Computed values

Calculations on tetragonal NbOCl₃ (space group P4₂/mnm) (under 3 GPa) with rev-vdW-DF2 yield a computed lowest direct band-gap energy E_dir of 2.384 eV.